Relaxed structures from a DFT study of an O vacancy near the interface of amorphous HfO2 on monolayer WSe2

They can include metastable forms and reference structures, such as a clean host or a free molecule. Learned potentials proposed many of the starting structures, and made any amorphous part.

A reaction's end (H10Hf50O103Se32W16), relaxed in HSE06+D3(BJ):
211
Lattice="13.1978 0 0 0 11.4296 0 0 0 20.1295" pbc="T T T"
Se 6.992 3.495 1.546
Se 8.664 6.385 1.548
Se 2.034 0.636 1.625
Se 8.676 0.642 1.551
Se 11.971 0.645 1.59
Se 5.331 0.666 1.608
Se 0.405 3.496 1.594
Se 3.667 3.472 1.613
Se 10.34 3.494 1.558
Se 2.036 6.367 1.609
Se 5.304 6.36 1.57
Se 11.973 6.354 1.582
Se 0.406 9.219 1.601
Se 7.021 9.242 1.571
Se 10.327 9.229 1.575
Se 3.662 9.257 1.615
W 11.95 2.546 3.243
W 5.353 2.574 3.241
W 8.669 2.554 3.19
W 0.389 5.403 3.249
W 3.675 5.392 3.236
W 7.006 5.414 3.178
W 10.31 5.405 3.204
W 5.343 8.292 3.2
W 8.665 8.282 3.211
W 11.953 8.257 3.238
W 7.023 11.145 3.217
W 10.31 11.13 3.231
W 2.033 2.537 3.273
W 2.048 8.271 3.264
W 0.396 11.114 3.272
W 3.694 11.133 3.278
Se 7.045 3.527 4.832
Se 5.354 6.37 4.811
Se 8.648 6.359 4.835
Se 2.041 0.636 4.934
Se 11.937 0.648 4.906
Se 5.39 0.676 4.9
Se 8.663 0.669 4.871
Se 0.376 3.511 4.908
Se 3.687 3.5 4.899
Se 10.288 3.512 4.869
Se 2.032 6.352 4.891
Se 11.93 6.354 4.894
Se 0.39 9.203 4.916
Se 3.718 9.212 4.908
Se 7.005 9.228 4.856
Se 10.3 9.221 4.885
H 5.794 6.744 7.029
H 2.847 5.817 7.158
O 5.524 3.44 7.263
H 8.486 7.122 7.279
H 0.383 0.426 7.486
O 0.154 10.929 7.649
O 1.025 2.168 7.714
O 3.547 6.163 7.722
O 11.144 2.308 7.929
O 6.131 6.379 7.856
O 8.405 7.779 7.978
Hf 6.019 1.735 8.113
O 2.848 9.424 8.214
O 4.073 0.995 8.281
O 13.12 5.222 8.293
O 8.02 1.325 8.49
Hf 12.78 3.343 8.452
O 1.053 7.76 8.539
Hf 5.038 4.742 8.684
O 11.942 8.675 8.908
Hf 2.448 1.946 9.049
O 10.699 6.431 9.027
O 6.051 11.147 8.96
O 3.229 3.834 9.093
Hf 0.655 9.728 9.061
Hf 2.992 7.563 9.157
Hf 10.008 8.28 9.307
Hf 4.092 10.52 9.303
Hf 10.01 1.975 9.446
O 4.985 8.535 9.396
Hf 12.749 6.764 9.528
Hf 6.841 7.492 9.476
O 8.85 3.686 9.63
O 2.09 0.028 9.75
O 5.855 2.925 9.7
O 9.917 11.177 9.821
O 8.113 9.185 9.885
Hf 7.835 11.214 9.904
O 0.872 3.079 10.107
O 6.485 5.514 10.121
O 11.454 3.719 10.155
O 4.054 5.98 10.247
Hf 9.946 5.194 10.579
O 1.657 6.331 10.563
O 2.192 9.108 10.634
O 8.775 6.993 10.675
O 11.415 1.434 10.902
O 13.011 10.633 10.856
Hf 7.332 3.307 11.025
Hf 2.463 4.459 10.954
O 8.312 1.415 11.121
O 3.175 2.163 11.096
O 13.075 8.014 11.232
O 10.46 8.91 11.237
O 11.568 6.047 11.403
O 4.216 10.796 11.376
O 6.388 7.83 11.582
Hf 11.138 10.961 11.551
Hf 12.752 2.859 11.701
O 7.033 10.488 11.706
Hf 1.672 11.042 11.766
Hf 5.257 6.047 11.914
O 8.916 4.318 12.106
Hf 1.674 7.807 12.142
Hf 8.414 8.701 12.087
O 0.923 4.397 12.337
O 6.253 1.962 12.378
O 3.814 4.647 12.401
O 3.788 7.825 12.425
O 0.662 1.327 12.501
Hf 4.307 1.356 12.498
O 6.442 4.493 12.463
Hf 5.246 9.377 12.596
Hf 11.651 7.615 12.69
O 9.324 10.604 12.896
Hf 7.602 0.539 13.124
H 11.157 0.824 13.125
O 1.312 9.571 13.135
O 2.796 0.265 13.33
O 11.877 3.585 13.335
O 9.691 7.94 13.491
O 11.821 9.57 13.588
O 5.535 11.305 13.623
O 0.407 7.237 13.692
O 7.108 8.892 13.708
O 8.695 2.185 13.762
Hf 7.893 4.118 13.93
O 3.551 2.5 14.008
O 5.187 6.279 14.06
Hf 0.15 5.128 14.206
O 7.966 6.118 14.158
O 11.463 6.135 14.158
Hf 10.698 2.342 14.384
Hf 1.566 1.489 14.464
Hf 4.178 4.33 14.467
O 2.582 5.65 14.547
O 4.755 8.998 14.611
H 12.645 1.305 14.707
Hf 10.178 10.048 14.841
O 0.849 3.346 14.913
O 6.193 3.799 15.002
Hf 0.31 9.368 15.017
Hf 6.628 7.485 15.08
O 7.688 11.319 15.089
O 9.644 4.199 15.155
Hf 9.75 6.423 15.172
Hf 3.476 7.305 15.258
O 10.148 0.657 15.404
O 1.268 11.137 15.49
Hf 5.618 10.716 15.558
O 2.009 8.563 15.78
O 10.211 8.302 15.904
O 11.915 10.293 15.986
O 11.478 2.655 16.249
O 13.095 5.225 16.226
O 7.965 6.892 16.433
O 5.175 7.095 16.395
O 2.208 2.044 16.498
O 4.194 3.966 16.529
O 6.088 1.11 16.63
O 6.649 9.327 16.586
O 4.035 11.051 16.834
Hf 8.328 0.75 16.924
O 8.127 2.841 16.88
Hf 0.24 3.233 16.942
O 12.855 8.021 16.902
Hf 6.186 3.364 17.02
Hf 11.437 0.553 17.14
O 10.129 5.798 17.142
O 2.944 6.59 17.077
O 9.604 10.521 17.121
Hf 1.956 0.126 17.417
Hf 10.068 3.702 17.364
O 0.087 1.18 17.643
Hf 1.663 8.007 17.849
Hf 10.812 8.864 17.781
O 9.961 1.618 18.016
O 6.447 5.123 17.966
Hf 12.37 6.11 17.995
Hf 3.202 3.08 18.082
Hf 4.733 6.459 18.216
O 11.881 4.114 18.266
Hf 8.165 6.413 18.305
Hf 5.107 0.479 18.42
O 1.424 3.772 18.396
O 1.396 9.939 18.353
O 7.329 0.012 18.521
Hf 7.078 9.397 18.534
O 5.232 2.564 18.618
O 8.858 8.342 18.61
O 11.752 10.505 18.678
O 3.141 1.111 18.793
O 0.809 6.626 18.928
O 6.451 7.461 18.904
O 3.61 8.066 18.931
H 12.694 10.377 18.882
O 8.942 4.553 19
O 11.236 7.391 18.972
O 3.642 4.941 19.136
H 2.726 5.253 19.245
H 4.112 8.889 19.157
O 5.28 10.077 19.181
H 8.377 3.997 19.545

A reaction's end (H10Hf50O103Se32W16), relaxed in HSE06+D3(BJ):
211
Lattice="13.1978 0 0 0 11.4296 0 0 0 20.1295" pbc="T T T"
Se 2.049 0.625 1.632
Se 8.688 0.636 1.561
Se 11.985 0.635 1.597
Se 5.345 0.659 1.619
Se 0.418 3.487 1.601
Se 3.684 3.465 1.623
Se 7.006 3.485 1.558
Se 10.35 3.483 1.568
Se 5.317 6.348 1.581
Se 11.992 6.339 1.598
Se 2.053 6.357 1.622
Se 8.675 6.369 1.552
Se 0.421 9.209 1.608
Se 3.676 9.248 1.626
Se 7.032 9.233 1.576
Se 10.343 9.221 1.581
W 8.681 2.545 3.204
W 3.69 5.384 3.248
W 7.019 5.403 3.189
W 10.323 5.393 3.212
W 11.968 8.247 3.245
W 5.357 8.282 3.207
W 8.678 8.27 3.212
W 7.036 11.135 3.226
W 10.324 11.121 3.239
W 2.045 2.527 3.278
W 11.965 2.537 3.251
W 5.368 2.565 3.253
W 0.406 5.389 3.26
W 2.062 8.263 3.273
W 0.409 11.105 3.279
W 3.708 11.124 3.286
Se 5.37 6.364 4.823
Se 8.663 6.351 4.84
Se 2.054 0.627 4.942
Se 11.951 0.64 4.914
Se 5.404 0.664 4.91
Se 8.677 0.657 4.881
Se 0.393 3.496 4.918
Se 3.697 3.489 4.907
Se 7.055 3.518 4.85
Se 10.303 3.502 4.88
Se 2.044 6.346 4.899
Se 11.944 6.343 4.902
Se 0.403 9.194 4.924
Se 3.735 9.203 4.913
Se 7.021 9.217 4.861
Se 10.313 9.21 4.89
H 5.852 6.585 7.028
H 2.888 5.646 7.06
O 5.452 3.396 7.292
H 8.475 7.055 7.284
H 0.347 0.37 7.495
O 0.124 10.871 7.648
O 3.525 5.991 7.692
O 0.98 2.144 7.762
O 6.145 6.256 7.887
O 11.093 2.332 7.965
O 8.377 7.729 7.965
Hf 5.989 1.69 8.12
O 2.911 9.359 8.061
O 4.04 0.954 8.286
O 13.104 5.139 8.389
O 7.99 1.306 8.492
O 1.018 7.725 8.481
Hf 12.742 3.267 8.594
Hf 4.995 4.673 8.744
O 11.905 8.67 8.891
O 10.66 6.415 9.015
Hf 2.985 7.534 9.012
O 6.032 11.118 8.959
Hf 2.407 1.878 9.069
Hf 0.649 9.69 9.072
O 3.212 3.733 9.276
Hf 9.977 8.277 9.286
O 5.023 8.491 9.293
Hf 4.079 10.437 9.257
Hf 9.996 1.945 9.498
Hf 12.715 6.753 9.509
Hf 6.815 7.453 9.462
O 5.825 2.869 9.725
O 8.819 3.674 9.651
O 2.06 11.345 9.668
O 9.898 11.131 9.805
O 8.081 9.158 9.851
Hf 7.83 11.19 9.891
O 0.806 2.966 10.246
O 6.439 5.449 10.184
O 4.02 6.051 10.2
O 11.383 3.693 10.256
O 2.326 8.998 10.466
Hf 9.908 5.191 10.568
O 1.575 6.305 10.554
O 11.568 1.307 10.724
O 8.748 6.997 10.686
O 13.095 10.637 10.868
Hf 7.309 3.288 11.04
Hf 2.269 4.482 10.985
O 8.362 1.404 11.112
O 3.007 1.752 11.142
O 13.082 8.061 11.157
O 10.441 8.896 11.217
O 4.299 10.714 11.339
O 11.542 6.071 11.388
Hf 11.192 10.923 11.513
O 6.353 7.806 11.571
O 7.089 10.448 11.71
Hf 1.686 11.326 11.73
Hf 12.526 2.821 11.904
Hf 5.176 6.038 11.881
Hf 1.705 7.867 12.034
O 8.785 4.431 12.097
Hf 8.412 8.683 12.075
O 6.282 1.873 12.281
H 10.577 2.622 12.336
Hf 4.403 1.23 12.436
O 0.818 4.385 12.391
O 3.688 4.665 12.374
O 6.277 4.41 12.52
O 3.772 7.804 12.458
Hf 5.247 9.332 12.596
O 0.698 1.388 12.728
Hf 11.688 7.626 12.662
O 9.383 10.666 12.896
O 1.405 9.687 12.982
Hf 7.635 0.505 13.118
H 11.465 0.878 13.129
O 2.931 0.217 13.364
O 11.871 9.622 13.445
O 9.74 8.026 13.517
O 0.458 7.305 13.616
O 5.588 11.267 13.608
O 12.014 3.678 13.67
O 7.098 8.875 13.705
O 8.498 2.264 13.768
Hf 7.809 4.237 13.913
O 3.744 2.495 13.964
O 5.17 6.29 14.046
O 7.974 6.22 14.127
Hf 10.49 2.46 14.241
O 11.512 6.211 14.188
Hf 0.198 5.143 14.284
Hf 1.932 1.607 14.501
Hf 4.245 4.382 14.45
O 2.581 5.627 14.587
O 4.729 8.994 14.626
Hf 0.432 9.566 14.76
Hf 10.247 10.051 14.807
O 0.918 3.288 14.995
O 6.208 3.896 15.078
O 9.598 4.229 15.105
Hf 6.607 7.502 15.109
O 7.692 11.288 15.095
Hf 9.78 6.475 15.168
O 10.151 0.703 15.288
Hf 3.409 7.323 15.259
O 1.319 11.275 15.402
Hf 5.629 10.702 15.554
O 1.862 8.555 15.759
O 12.035 10.391 15.799
O 10.248 8.323 15.935
O 11.527 2.574 16.132
O 13.114 5.23 16.308
O 7.961 6.859 16.445
O 5.119 7.056 16.381
O 2.415 1.999 16.501
O 4.209 4 16.544
O 6.076 1.101 16.622
O 6.623 9.284 16.582
O 4.04 11.009 16.829
Hf 8.338 0.73 16.894
O 8.131 2.812 16.864
Hf 0.207 3.237 16.97
O 9.714 10.539 17.033
Hf 11.431 0.535 17.074
Hf 6.198 3.373 17.054
O 10.167 5.764 17.094
O 2.873 6.632 17.076
O 12.688 7.948 17.187
Hf 10.085 3.657 17.285
Hf 1.977 0.11 17.405
O 0.122 1.153 17.547
Hf 1.545 7.975 17.871
Hf 10.798 8.789 17.855
O 9.977 1.605 17.97
O 6.451 5.116 18.009
Hf 3.227 3.068 18.102
Hf 12.299 6.068 18.123
Hf 4.69 6.454 18.214
O 11.857 4.019 18.252
Hf 8.17 6.399 18.321
O 1.38 9.926 18.33
Hf 5.101 0.467 18.412
O 1.423 3.668 18.435
O 7.348 11.393 18.476
O 5.24 2.545 18.64
O 8.805 8.369 18.595
Hf 7.017 9.365 18.551
O 11.788 10.466 18.604
O 3.144 1.073 18.803
H 12.739 10.337 18.781
O 8.975 4.521 18.937
O 6.419 7.432 18.907
O 3.555 8.036 18.948
O 0.784 6.565 19.008
O 3.606 4.949 19.138
O 11.03 7.25 19.075
H 4.028 8.86 19.2
O 5.252 10.086 19.207
H 2.688 5.252 19.262
H 8.444 3.954 19.503
